Computed values

crystal & symmetry & case & functional & remark & quadrupole coupling eQVzz/h of ⁹¹Zr [MHz] \\
\hline
ordered Hf0.5Zr0.5O2 & Pc & nitrogen–nitrogen defect pair (N_O–N_O), polar orthorhombic phase, Hf and Zr in alternate (001) planes, charge -1, spin 1/2, on the O site with 2 Hf and 1 Zr at a mean 2.11 Å and the O site with 2 Hf and 2 Zr at a mean 2.19 Å, about C1 symmetry, nucleus: Zr with 5 O at 2.06 to 2.29 Å and 2 N at 2.09 to 2.21 Å, 2.21 Å from the atom with the most spin & DD-PBE0 on HSE06 geometries & this charge is never the stable one; the sign means little, as η is near 1 & 23.3 \\
monoclinic zirconia & P2_1/c & yttrium–tantalum defect pair (Y_Zr–Ta_Zr), charge -1, spin 1/2, about C1 symmetry, nucleus: Zr with 7 O at 2.07 to 2.26 Å, 3.46 Å from the atom with the most spin & r2SCAN on HSE06 geometries & not checked against measurements & -20.8 \\